Computed values

compound & space group & case & functional & result \\
\hline
AlSc & Pm$\bar{3}$m, No. 221 & K diffusion by exchange with a vacancy, substituting for Al, as a complex with a vacant Al site & DFT (r2SCAN) & Bader charge of K (in the lowest state) 0.49 e; magnetic moment of K (in the lowest state) 0 μB; relaxation volume (in the lowest state) 16.1 Å³; shortest K-Sc distance (in the lowest state) 2.74 Å \\
Re (rhenium) & P6$_3$/mmc, No. 194 & K at a substitutional site (KRe) & DFT (r2SCAN) & Bader charge of K 0.47 e; magnetic moment of K 0 μB; relaxation volume 8.4 Å³; shortest K-Re distance 2.86 Å \\
W (tungsten) & Pm$\bar{3}$n, No. 223 & K diffusion by exchange with a vacancy, substituting for W, as a complex with a vacant W site & DFT (r2SCAN) & Bader charge of K (at the transition state) 0.44 e; magnetic moment of K (at the transition state) 0 μB; relaxation volume (at the transition state) 1.7 Å³; shortest K-W distance (at the transition state) 2.48 Å \\